KGeNO(100) (No. 29), t_film = 11.5 Å; r2SCAN+rVV10; surface formation energy: 1.07 J m⁻²
V3Ru5 intermetallic (No. 55), (100) surface plane, t_film = 7.8 Å; MACE-MPA-0 (machine-learned potential); surface formation energy: 2.81 J m⁻²
yttrium tungsten nitride (YWN3) (No. 15); optPBE-vdW (remark: doubtful: it includes the strain energy of another functional's geometry); formation energy from the elements: -1.16 eV per atom
Ir3RhCo4Al8 intermetallic (No. 123); BEEF-vdW; formation energy from the elements: -0.79 eV per atom
Pt6NiZn2 intermetallic (No. 69), (010) surface plane, t_film = 11.2 Å; PET-OMat-S (machine-learned potential); surface formation energy: 1.62 J m⁻²
MgRaPH (No. 156); r2SCAN meta-GGA; harmonic mean of the directional hole effective masses: 0.848 m_e
Ca4Cd3CuO8 (I4/mmm); r2SCAN meta-GGA; average volume per atom: 13.7 A^3/atom
MnGeCl4 (No. 12), neutral interstitial H (H_i), 36-atom cell, chemical potentials of the pure elements; r2SCAN+rVV10; defect formation enthalpy ΔH_f: 1.66 eV